Task: estimate the LAK on r2SCAN geometries result for an O atom (bonded to 1 In and 2 Ga; 3.88 Å from the defect) at interstitial H (charge +1; as a hydroxyl; nearest metals Ga at 2.5 Å, In at 2.7 Å, In at 2.8 Å, Ga at 3.1 Å and In at 3.1 Å) in am-InGaZnO4 (remark: such values missed their lab check; a learned potential made the glass).
Answer: quadrupole coupling C_Q of ¹⁷O 4.36 MHz